Computed values

* Li2CuN (P3m1), +3% uniaxial strain along [11-20]: PET-MAD-S 1.6 (machine-learned potential) atomic volume 10.9 Å³/atom
* cubic ordered Sn0.5Si0.5O2 (F-43m, no. 216): MACE-MPA-0+D3(BJ) (machine-learned potential) v_L (polycrystal) 7.284 km/s, speed of sound (shear waves, polycrystal) 3.104 km/s, Debye temperature (elastic) 368.5 K